Q: What does r2SCAN ΔSCF on r2SCAN+rVV10 geometries give for a surface W atom (bonded to H and 10 W, and to C and Mo of the adsorbate; 0.1 Å above the adsorbate-free surface's top heavy atom) beside intact adsorbed Mo(C6H6)2 on bare (110)-oriented tungsten surface (coverage 0.88 per nm²) (remark: its lab check passed, but had no case like this; partly dissociated, with a bond stretched by over 18%)?
A: The W 4f7/2 core-level binding energy relative to EF (calibrated against one experimental peak) is 31.34 eV, the XPS chemical shift of W 4f7/2 from the substrate component is -0.05 eV, the initial-state W 4f7/2 chemical shift referenced to the substrate signal is 0.07 eV and the final-state contribution to the W 4f7/2 core-level shift relative to the substrate peak is -0.12 eV.